Simulation summary

compound & symmetry & case & theory & computed E$_{gap}$ [eV] \\
\hline
W3Ag2 & Fmmm & (010) surface, 8.9 Å film & AM05 & 0.00 \\